Calculated properties

r2SCAN+rVV10//rev-vdW-DF2 run on CH3_ads on rhodium (211) (remark: the same calculation in rev-vdW-DF2 missed its lab check; the slab's lower magnetic state isn't used) finished: energy of adsorption (negative = exothermic) = -2.40 eV, formation energy (reference species: CH4(g), H2(g)) = -0.06 eV
r2SCAN+rVV10 run on CF3/a-SiO2 with 4.1 surface OH groups per nm², coverage 0.69 × 10¹⁴ cm⁻², molecular state (remark: one small patch, and a learned potential made the glass; the surface is metastable, as it has a lower form; at best metastable, as a reacted form is lower in r2SCAN+rVV10) finished: energy cost of deforming the surface to its adsorbed geometry = 0.00 eV, distortion energy of the adsorbate, E_dist,ads = 0.00 eV, interaction energy (E_int) of the distorted fragments, adsorbate and surface = -0.36 eV, E_ads,nl (nonlocal dispersion part of the adsorption energy) = -0.23 eV, change in zero-point vibrational energy on adsorption = 0.01 eV, ω_max of the adsorbate (harmonic) = 1217 cm-1